Calculated properties

Formula & Space group & System & Functional & Result \\
\hline
BaTeS$_2$ & P4mm & - & mBEEF & calculated energy band gap 0.00 eV \\
TaMo3Se7Te & P3m1 & at 4.5 GPa & HSE06+D3(BJ) & DOS near E$_F$ (about ±0.4 eV) 0.179 states/eV per atom \\